Computed values

Task: estimate the LAK on r2SCAN geometries result for an O atom (bonded to 1 Ga and 3 Zn; 2.95 Å from the defect) at an O vacancy holding one H (charge +1; as H on metal; the missing O was bonded to 1 In, 1 Ga and 2 Zn; nearest metals Zn at 1.6 Å, In at 2.2 Å, Zn at 2.6 Å, Ga at 3.1 Å and In at 3.4 Å) in amorphous InGaZnO4 (cooled at 270 K/ps) (remark: such values missed their lab check; a learned potential made the glass; includes a lasting rearrangement of the glass; the sign means little, as η is near 1).
Answer: ¹⁷O quadrupole coupling C_Q (eQV_zz/h) 3.09 MHz